optB86b-vdW predicts that Sn₃Te₄ (No. 166) has a ΔHf of -0.2 eV/atom.

r2SCAN meta-GGA gives the (011) surface of TiTaSi (Fmmm) a work function of 3.9 eV.

derived from G0W0 from HSE06 predicts that Tl3PmSe3 (P21/m) (remark: 4f levels left out) has a G0W0 correction to the HSE06 band gap of 0.49 eV.

r2SCAN+U+rVV10 predicts that Li₄Sn₃V₅O₁₆ (No. 1) has a bulk modulus B0 of 146 GPa.

r2SCAN+DMFT at 600 K with a fixed double counting gives Co4Ga3Ge (R3) a share of the density of states projected onto magnetic ions at the poorer gap edge in dynamical mean-field theory (0 if there is no gap or a wide band sets it) of 0.00 % and a DMFT lasting moment m averaged over the Co sites of 0.29 μB.

r2SCAN meta-GGA gives Cu₂GeSe₂S (No. 36) a rigidity modulus of 32 GPa and a modulus of elasticity in tension of 83.1 GPa.

r2SCANh predicts that Sr2NiWO6 (I4/m) has a ΔHf of -2.7 eV/atom.

r2SCAN+rVV10 predicts that InAsTe₃ (No. 160) has a ΔHf of -0.2 eV/atom.

r2SCAN meta-GGA gives HfZr₂Rh₃ (No. 71) a bulk modulus B0 of 178 GPa.

r2SCAN meta-GGA predicts that Mg₂V₂O₇ (No. 12) has a rigidity modulus of 45 GPa and a modulus of elasticity in tension of 120 GPa.

HSE06 hybrid DFT gives Ca₅B₄TeO₁₄ (No. 128) a calculated direct band gap of 4.91 eV.

diffusion Monte Carlo on cohesion (with LDA's fixed nodes) gives RbCaF₃ (No. 221) an atomisation energy per atom calculated with diffusion QMC of 4.78 eV/atom.